Formula & System & Method & Remark & Thermodynamically stable charge state for all Fermi levels in the gap of amorphous In$_3$GaZn$_2$O$_8$ [e] \\
\hline
Hf substituting for In near the a-HfO$_2$/a-In$_3$GaZn$_2$O$_8$ interface & z = 4.6 Å into a-In$_3$GaZn$_2$O$_8$ (z = 0 at interface 1), bonding neighbors: 6 O & r²SCAN & one site in one model; shallow levels aren't counted & 1 \\